Relaxed structures from a DFT study of Ni on Si's site at the perfect screw dislocation in Si (Fd-3m)

They can include metastable forms and reference structures, such as a clean host or a free molecule. Learned potentials proposed many of the starting structures, and made any amorphous part.

The defect in the dipole's cell (NiSi575, charge +2), relaxed in r2SCAN:
576
Lattice="20.3435 -18.8596 1.9249 19.8426 18.8596 -1.9245 0 0 15.3992" pbc="T T T"
Si 28.892 9.81 -0.947
Si 13.273 8.98 -0.696
Si 26.661 9.058 -0.719
Si 13.273 6.62 -0.631
Si 15.495 9.776 -0.555
Si 24.409 13.005 -0.571
Si 17.761 5.877 -0.467
Si 24.444 5.921 -0.528
Si 19.981 6.679 -0.452
Si 19.97 9.039 -0.494
Si 22.193 9.84 -0.534
Si 15.489 12.136 -0.516
Si 22.185 12.201 -0.48
Si 17.709 12.933 -0.441
Si 17.791 3.52 -0.325
Si 17.678 15.29 -0.295
Si 19.894 16.102 -0.282
Si 15.734 0.364 -0.034
Si 39.042 0.376 0.03
Si 19.848 18.456 -0.029
Si 5.594 0.438 0.082
Si 28.807 0.492 0.292
Si 13.504 -2.811 0.358
Si 5.487 2.784 0.36
Si 34.526 3.463 0.407
Si 26.847 -2.721 0.467
Si 32.312 2.635 0.529
Si 11.317 -3.702 0.645
Si 7.718 3.51 0.606
Si 11.306 -6.022 0.722
Si 7.71 5.885 0.697
Si 29.121 -6.715 0.796
Si 30.022 6.66 0.861
Si 30.022 9.021 0.931
Si 9.053 -6.689 1.049
Si 9.924 6.655 1.041
Si 9.922 9.018 0.953
Si 31.314 -5.915 1.157
Si 27.783 5.96 1.195
Si 12.147 9.787 1.185
Si 25.547 9.843 1.245
Si 12.202 2.679 1.343
Si 27.787 3.624 1.282
Si 14.404 5.851 1.337
Si 25.543 12.21 1.306
Si 31.063 -3.566 1.382
Si 6.76 -2.665 1.38
Si 16.627 6.647 1.434
Si 23.327 6.701 1.407
Si 16.619 9.006 1.385
Si 23.318 9.061 1.374
Si 18.841 9.805 1.43
Si 14.362 12.924 1.393
Si 4.541 -3.489 1.507
Si 25.582 2.778 1.532
Si 14.421 3.49 1.486
Si 21.106 5.901 1.479
Si 18.83 12.163 1.478
Si 21.049 12.965 1.467
Si 33.383 -2.821 1.624
Si 10.283 -0.549 1.602
Si 18.919 2.735 1.632
Si 21.133 3.542 1.613
Si 21.019 15.322 1.614
Si 25.526 0.42 1.842
Si 33.423 -0.473 1.863
Si 16.784 -0.43 1.948
Si 23.358 -0.388 1.909
Si 35.663 0.341 1.943
Si 2.195 0.415 1.913
Si 12.402 0.355 1.878
Si 18.993 0.382 1.898
Si 6.674 -0.34 2.03
Si 19.152 -16.128 2.199
Si 21.364 -15.313 2.211
Si 21.303 -3.539 2.198
Si 16.836 -2.785 2.181
Si 23.525 -2.732 2.238
Si 21.348 -12.954 2.34
Si 19.094 -6.698 2.334
Si 21.314 -5.895 2.339
Si 14.621 -3.589 2.288
Si 35.644 2.69 2.289
Si 4.364 3.578 2.285
Si 16.883 -12.224 2.384
Si 23.567 -12.151 2.407
Si 16.878 -9.862 2.431
Si 23.569 -9.791 2.433
Si 19.1 -9.058 2.383
Si 14.632 -5.945 2.421
Si 28.173 -3.511 2.368
Si 14.66 -13.031 2.479
Si 25.788 -6.632 2.48
Si 10.152 -2.773 2.511
Si 12.415 -9.095 2.631
Si 25.789 -8.987 2.562
Si 12.415 -6.745 2.634
Si 28.02 -5.861 2.649
Si 31.171 3.465 2.574
Si 8.813 2.869 2.651
Si 31.157 5.834 2.713
Si 28.899 0.404 2.839
Si 8.709 0.563 2.93
Si 28.894 9.824 2.907
Si 7.932 -5.868 3.038
Si 11.057 5.852 3.031
Si 32.482 -6.713 3.089
Si 28.961 2.758 3.112
Si 26.666 9.063 3.148
Si 7.943 -3.499 3.158
Ni 30.119 -2.667 3.237
Si 11.059 3.486 3.177
Si 13.277 6.646 3.221
Si 26.672 6.701 3.163
Si 13.268 9.012 3.15
Si 24.446 5.923 3.328
Si 15.495 9.788 3.293
Si 22.189 9.834 3.312
Si 15.484 12.146 3.328
Si 24.405 12.996 3.267
Si 17.755 5.87 3.38
Si 19.975 6.673 3.393
Si 19.967 9.033 3.352
Si 22.182 12.194 3.366
Si 17.705 12.942 3.409
Si 34.663 -3.578 3.471
Si 3.386 -2.72 3.486
Si 15.563 2.701 3.466
Si 17.78 3.511 3.519
Si 24.47 3.565 3.454
Si 36.89 -2.784 3.562
Si 22.256 2.763 3.556
Si 17.673 15.3 3.551
Si 19.889 16.106 3.57
Si 26.811 -0.363 3.701
Si 3.241 -0.378 3.829
Si 20.113 -0.403 3.849
Si 36.869 -0.43 3.807
Si 15.605 0.357 3.824
Si 22.307 0.409 3.822
Si 39.077 0.383 3.847
Si 19.829 18.457 3.844
Si 13.379 -0.458 3.925
Si 5.406 0.438 3.9
Si 32.487 0.356 3.921
Si 22.498 -16.092 4.109
Si 17.963 -3.568 4.118
Si 20.179 -2.757 4.092
Si 18.021 -15.355 4.154
Si 24.755 -3.495 4.181
Si 13.489 -2.803 4.205
Si 5.475 2.798 4.211
Si 18.007 -12.993 4.289
Si 24.695 -12.924 4.334
Si 20.228 -12.184 4.273
Si 20.227 -9.821 4.309
Si 22.451 -9.016 4.345
Si 15.758 -6.727 4.333
Si 22.452 -6.653 4.284
Si 17.977 -5.925 4.254
Si 27.047 -2.684 4.263
Si 30.458 -0.691 4.339
Si 34.52 3.483 4.276
Si 13.543 -12.249 4.449
Si 15.759 -9.086 4.371
Si 24.682 -5.852 4.372
Si 32.295 2.683 4.431
Si 26.918 -12.135 4.499
Si 13.54 -9.893 4.51
Si 26.922 -9.775 4.504
Si 11.255 -3.527 4.459
Si 7.66 3.692 4.49
Si 29.156 -6.634 4.643
Si 11.264 -5.902 4.557
Si 7.674 6.013 4.559
Si 29.15 -9.004 4.741
Si 30.026 6.645 4.7
Si 9.929 9.049 4.795
Si 30.021 9.009 4.772
Si 9.048 -6.671 4.906
Si 31.367 -5.826 4.931
Si 9.924 6.686 4.88
Si 31.379 -3.428 4.997
Si 27.816 5.859 5.035
Si 12.141 9.846 5.025
Si 27.84 3.475 5.131
Si 25.532 9.865 5.089
Si 6.768 -2.696 5.2
Si 12.212 2.649 5.219
Si 14.404 5.838 5.18
Si 16.619 9.004 5.23
Si 23.312 9.063 5.224
Si 25.527 12.222 5.158
Si 14.369 12.936 5.247
Si 4.546 -3.505 5.344
Si 14.429 3.473 5.339
Si 21.099 5.905 5.326
Si 16.627 6.642 5.282
Si 23.318 6.703 5.254
Si 18.843 9.804 5.277
Si 18.834 12.164 5.323
Si 21.055 12.969 5.314
Si 33.607 -2.765 5.422
Si 8.689 0.534 5.45
Si 25.602 2.77 5.374
Si 18.91 2.737 5.475
Si 21.123 3.546 5.456
Si 21.029 15.327 5.459
Si 25.721 0.424 5.647
Si 6.571 -0.371 5.733
Si 16.782 -0.432 5.749
Si 23.491 -0.378 5.743
Si 33.697 -0.416 5.743
Si 18.973 0.383 5.721
Si 2.193 0.412 5.812
Si 35.856 0.386 5.798
Si 12.298 0.324 5.871
Si 19.167 -16.124 6.04
Si 21.34 -3.529 6.029
Si 16.829 -2.785 6.017
Si 21.378 -15.315 6.054
Si 14.616 -3.594 6.13
Si 23.58 -2.724 6.059
Si 35.691 2.719 6.133
Si 4.359 3.574 6.141
Si 21.359 -12.956 6.186
Si 16.886 -12.213 6.237
Si 19.106 -9.05 6.234
Si 19.103 -6.69 6.185
Si 21.326 -5.886 6.188
Si 14.664 -13.018 6.341
Si 23.578 -12.152 6.256
Si 16.883 -9.853 6.282
Si 23.575 -9.793 6.282
Si 25.804 -6.644 6.338
Si 14.631 -5.949 6.261
Si 25.801 -9.007 6.41
Si 12.407 -6.734 6.434
Si 28.066 -3.489 6.38
Si 8.821 2.759 6.356
Si 12.409 -9.092 6.452
Si 28.027 -5.855 6.518
Si 10.159 -2.882 6.504
Si 31.13 3.486 6.468
Si 31.141 5.853 6.573
Si 28.892 9.811 6.749
Si 10.264 -0.576 6.778
Si 30.396 -0.559 6.801
Si 32.471 -6.633 6.936
Si 7.914 -5.864 6.896
Si 11.04 5.854 6.867
Si 7.91 -3.498 7.037
Si 30.296 -2.867 6.978
Si 11.028 3.484 6.995
Si 26.663 6.711 6.959
Si 13.268 9.001 6.974
Si 26.658 9.063 6.967
Si 28.923 2.761 7.104
Si 13.27 6.636 7.051
Si 15.495 9.78 7.139
Si 24.406 13.005 7.128
Si 17.76 5.879 7.231
Si 24.445 5.918 7.164
Si 19.98 6.68 7.245
Si 19.968 9.04 7.205
Si 22.191 9.84 7.164
Si 15.49 12.138 7.175
Si 22.181 12.202 7.221
Si 34.708 -3.574 7.336
Si 3.405 -2.723 7.328
Si 15.579 2.709 7.323
Si 24.465 3.56 7.291
Si 17.711 12.935 7.257
Si 36.917 -2.776 7.431
Si 22.25 2.761 7.392
Si 17.791 3.522 7.373
Si 17.695 15.29 7.407
Si 19.905 16.102 7.421
Si 32.435 0.342 7.628
Si 22.302 0.405 7.618
Si 13.568 -0.452 7.741
Si 3.369 -0.378 7.687
Si 20.092 -0.403 7.67
Si 26.684 -0.371 7.705
Si 36.883 -0.428 7.712
Si 15.733 0.365 7.663
Si 39.069 0.388 7.726
Si 19.854 18.455 7.674
Si 5.593 0.438 7.78
Si 20.183 -2.756 7.92
Si 22.491 -16.092 7.969
Si 18.053 -15.329 7.998
Si 17.962 -3.562 7.955
Si 28.786 0.554 8.044
Si 18.023 -12.976 8.136
Si 20.24 -12.175 8.118
Si 22.449 -6.659 8.135
Si 17.971 -5.92 8.1
Si 24.667 -3.501 8.067
Si 13.502 -2.812 8.055
Si 5.487 2.784 8.058
Si 34.537 3.482 8.112
Si 24.693 -12.928 8.193
Si 20.232 -9.818 8.157
Si 15.756 -9.081 8.221
Si 22.452 -9.017 8.193
Si 15.75 -6.722 8.182
Si 24.671 -5.859 8.222
Si 26.888 -2.696 8.201
Si 32.321 2.663 8.247
Si 13.531 -12.229 8.303
Si 11.316 -3.702 8.342
Si 7.717 3.508 8.303
Si 26.908 -12.127 8.397
Si 13.527 -9.864 8.357
Si 26.913 -9.776 8.383
Si 11.305 -6.021 8.419
Si 7.71 5.883 8.394
Si 29.15 -6.666 8.513
Si 29.146 -9.029 8.6
Si 30.019 6.673 8.561
Si 30.023 9.031 8.629
Si 9.052 -6.688 8.746
Si 9.924 6.651 8.738
Si 9.924 9.014 8.65
Si 31.364 -5.899 8.872
Si 27.766 6.008 8.882
Si 12.158 9.758 8.879
Si 25.547 9.842 8.94
Si 31.369 -3.537 9.008
Si 12.202 2.68 9.038
Si 27.758 3.691 8.965
Si 14.401 5.858 9.026
Si 25.542 12.208 9.003
Si 6.754 -2.667 9.082
Si 16.626 6.649 9.132
Si 23.328 6.7 9.101
Si 16.615 9.008 9.084
Si 23.318 9.06 9.071
Si 18.838 9.805 9.13
Si 14.374 12.91 9.097
Si 4.533 -3.49 9.21
Si 25.574 2.793 9.229
Si 14.42 3.495 9.18
Si 21.106 5.901 9.175
Si 18.824 12.164 9.181
Si 21.044 12.964 9.169
Si 33.589 -2.798 9.269
Si 10.283 -0.55 9.301
Si 18.919 2.736 9.328
Si 21.133 3.541 9.307
Si 21.008 15.319 9.327
Si 25.506 0.434 9.533
Si 33.499 -0.454 9.562
Si 16.784 -0.428 9.644
Si 23.341 -0.38 9.605
Si 2.198 0.412 9.615
Si 12.403 0.355 9.576
Si 18.993 0.382 9.592
Si 35.715 0.363 9.641
Si 6.67 -0.342 9.73
Si 19.164 -16.119 9.897
Si 21.373 -15.306 9.909
Si 21.286 -3.538 9.887
Si 16.841 -2.784 9.871
Si 23.494 -2.725 9.923
Si 21.353 -12.949 10.038
Si 19.093 -6.697 10.032
Si 21.312 -5.894 10.035
Si 14.625 -3.587 9.981
Si 35.664 2.707 9.988
Si 4.362 3.571 9.985
Si 16.889 -12.216 10.084
Si 23.57 -12.148 10.107
Si 16.88 -9.857 10.13
Si 23.571 -9.788 10.133
Si 19.102 -9.055 10.082
Si 14.633 -5.943 10.119
Si 14.667 -13.017 10.181
Si 25.795 -6.627 10.192
Si 28.047 -3.494 10.246
Si 10.152 -2.773 10.21
Si 12.416 -9.089 10.329
Si 25.789 -8.983 10.265
Si 12.417 -6.741 10.332
Si 8.811 2.864 10.35
Si 31.161 3.488 10.282
Si 28.029 -5.861 10.376
Si 31.156 5.851 10.412
Si 28.801 0.572 10.542
Si 8.707 0.559 10.629
Si 28.894 9.828 10.608
Si 7.932 -5.869 10.737
Si 11.057 5.844 10.729
Si 32.508 -6.757 10.79
Si 28.912 2.876 10.808
Si 7.942 -3.499 10.857
Si 30.243 -2.771 10.93
Si 11.059 3.479 10.875
Si 13.279 6.633 10.921
Si 26.666 6.714 10.868
Si 13.271 8.994 10.855
Si 26.663 9.072 10.851
Si 24.442 5.93 11.028
Si 15.494 9.782 10.999
Si 22.19 9.832 11.012
Si 15.479 12.141 11.041
Si 24.406 12.99 10.968
Si 17.754 5.87 11.078
Si 19.976 6.672 11.092
Si 19.966 9.032 11.052
Si 22.182 12.192 11.066
Si 17.699 12.938 11.117
Si 34.707 -3.596 11.183
Si 3.379 -2.725 11.195
Si 15.562 2.705 11.163
Si 17.781 3.511 11.217
Si 24.462 3.573 11.154
Si 36.915 -2.789 11.275
Si 22.25 2.767 11.256
Si 17.646 15.294 11.283
Si 19.869 16.101 11.289
Si 26.763 -0.338 11.409
Si 3.237 -0.383 11.535
Si 20.105 -0.4 11.548
Si 36.88 -0.434 11.515
Si 15.606 0.359 11.521
Si 22.296 0.415 11.522
Si 13.381 -0.457 11.623
Si 5.402 0.431 11.602
Si 32.502 0.357 11.59
Si 39.083 0.381 11.553
Si 19.821 18.453 11.554
Si 22.497 -16.096 11.81
Si 17.954 -3.567 11.814
Si 20.164 -2.755 11.786
Si 30.383 -0.554 11.848
Si 18.036 -15.344 11.853
Si 24.631 -3.491 11.906
Si 13.494 -2.802 11.902
Si 5.47 2.79 11.912
Si 18.012 -12.986 11.989
Si 24.689 -12.934 12.033
Si 20.231 -12.181 11.972
Si 20.224 -9.822 12.008
Si 22.445 -9.02 12.044
Si 15.757 -6.724 12.032
Si 22.439 -6.659 11.984
Si 17.975 -5.924 11.951
Si 26.843 -2.67 12.011
Si 34.523 3.487 11.97
Si 13.544 -12.239 12.149
Si 15.76 -9.082 12.07
Si 24.659 -5.854 12.072
Si 32.303 2.68 12.115
Si 26.91 -12.153 12.199
Si 13.541 -9.886 12.21
Si 26.91 -9.799 12.204
Si 11.259 -3.526 12.156
Si 7.655 3.68 12.19
Si 11.266 -5.9 12.256
Si 7.667 5.998 12.26
Si 29.137 -9.05 12.447
Si 29.142 -6.693 12.361
Si 30.024 6.651 12.402
Si 9.925 9.013 12.499
Si 30.02 9.014 12.473
Si 9.049 -6.668 12.606
Si 9.919 6.658 12.582
Si 31.39 -6.029 12.693
Si 27.808 5.881 12.748
Si 31.396 -3.714 12.791
Si 12.146 9.775 12.757
Si 25.534 9.861 12.798
Si 6.768 -2.699 12.901
Si 12.212 2.648 12.919
Si 27.821 3.507 12.852
Si 14.404 5.836 12.886
Si 16.62 9 12.935
Si 23.312 9.063 12.925
Si 25.53 12.219 12.861
Si 4.547 -3.509 13.046
Si 14.43 3.471 13.04
Si 21.098 5.905 13.028
Si 16.628 6.639 12.984
Si 23.318 6.704 12.958
Si 18.843 9.802 12.979
Si 18.834 12.162 13.026
Si 14.35 12.916 12.964
Si 21.056 12.967 13.015
Si 33.571 -2.819 13.107
Si 25.588 2.784 13.081
Si 8.688 0.53 13.15
Si 18.909 2.738 13.177
Si 21.123 3.547 13.16
Si 21.029 15.326 13.164
Si 33.657 -0.461 13.424
Si 6.571 -0.374 13.435
Si 16.78 -0.431 13.45
Si 23.469 -0.373 13.449
Si 18.972 0.384 13.424
Si 25.695 0.439 13.36
Si 2.186 0.406 13.517
Si 35.822 0.355 13.492
Si 12.299 0.323 13.571
Si 19.168 -16.127 13.741
Si 21.288 -3.53 13.742
Si 16.829 -2.783 13.72
Si 21.378 -15.319 13.755
Si 14.617 -3.592 13.831
Si 23.5 -2.72 13.781
Si 35.676 2.697 13.827
Si 4.353 3.566 13.842
Si 21.355 -12.961 13.886
Si 16.886 -12.214 13.937
Si 19.102 -9.052 13.935
Si 19.094 -6.693 13.886
Si 21.312 -5.889 13.888
Si 14.665 -13.016 14.04
Si 23.573 -12.16 13.956
Si 16.88 -9.854 13.982
Si 23.565 -9.803 13.981
Si 25.781 -6.662 14.03
Si 14.632 -5.948 13.961
Si 27.986 -3.51 14.028
Si 25.789 -9.024 14.107
Si 12.408 -6.731 14.135
Si 8.82 2.754 14.058
Si 12.409 -9.089 14.153
Si 28 -5.878 14.211
Si 10.163 -2.884 14.203
Si 31.13 3.475 14.154
Si 31.139 5.845 14.268
Si 30.366 -0.616 14.361
Si 10.265 -0.578 14.478
Si 7.916 -5.865 14.597
Si 30.216 -2.924 14.624
Si 11.04 5.846 14.574
Si 32.478 -6.731 14.685
Si 7.914 -3.499 14.736
Si 11.028 3.478 14.699
Si 26.666 6.703 14.682
Si 28.93 2.728 14.792
Si 3.406 -2.724 15.03
Si 15.58 2.708 15.026
Si 24.463 3.564 15.003
Si 34.594 -3.594 15.081
Si 22.248 2.763 15.099
Si 36.837 -2.792 15.16
Si 32.384 0.306 15.292
Si 22.299 0.408 15.331
Si 13.568 -0.452 15.443
Si 3.37 -0.379 15.389
Si 20.09 -0.402 15.377
Si 26.678 -0.383 15.398
Si 36.847 -0.44 15.418
Si 20.167 -2.755 15.641
Si 22.485 -16.098 15.672
Si 18.041 -15.344 15.697
Si 17.951 -3.562 15.666
Si 18.015 -12.988 15.836
Si 20.233 -12.184 15.819
Si 22.435 -6.668 15.832
Si 17.969 -5.921 15.803
Si 24.632 -3.517 15.751
Si 24.685 -12.938 15.893
Si 20.225 -9.826 15.857
Si 15.754 -9.083 15.922
Si 22.444 -9.026 15.892
Si 15.748 -6.724 15.884
Si 24.654 -5.872 15.914
Si 13.528 -12.234 16.002
Si 26.899 -12.143 16.097
Si 13.525 -9.868 16.058
Si 26.899 -9.796 16.079
Si 29.131 -9.066 16.295
